Computed values

With PET-MAD, on structures that it relaxed and DFT didn't, we obtain for the (131) face of FeTiB3 (Cmcm) (remark: on (131), O next to Ti, H to B and Ti) an energy barrier for H2O(ads) dissociation from a machine learning force field (MLFF), with structures optimised by the same model of 0.49 eV, a MLIP transition-state energy for H2O dissociation on MLIP-relaxed structures of -0.536 eV and a H2O dissociation final-state energy E_FS (adjacent fragments, ML potential energies and geometries) of -1.27 eV.

Calculations on the (010) face of BiNi2Y2 (Cmmm) with PET-MAD, on structures that it relaxed and DFT didn't (remark: on (010), O next to Y, H to Ni) yield an energy barrier for H2O(ads) dissociation from a machine learning force field (MLFF), with structures optimised by the same model of 0.32 eV and a MLIP transition-state energy for H2O dissociation on MLIP-relaxed structures of -0.47 eV.